optB88-vdW//rev-vdW-DF2 gives the reaction Co(CH₂CHCH₂)(CO)₃* → Co(CH₂CHCH)(CO)₃* + H* on Co/Si-terminated CoSi(100) precovered with 15.4 H per nm² (surface cell area 1.56 nm²) (remark: the same calculation in rev-vdW-DF2 missed its lab check on clean surfaces' barriers; an adsorbed state may be short-lived) an intrinsic activation energy of the surface step, from the adsorbed reactant of 0.81 eV. r2SCAN + spin-orbit coupling + Boltzmann transport predicts that Ir3 Li1 [Imm2] (remark: the same calculation in r2SCAN missed its lab check) has a λa at 295 K, electron mean free path from (ρλ)_a/ρph,a of 5.40 nm, a b-axis electron mean free path at 295 K, ρλ/ρph of 4.20 nm, a λc at 295 K, electron mean free path from (ρλ)_c/ρph,c of 4.47 nm, a current-weighted average electronic mean free path in the a direction at 295 K of 6.13 nm, a current-weighted electron mean free path along the b axis at 295 K of 4.90 nm and a c-axis electron mean free path at 295 K (current-weighted average) of 4.92 nm.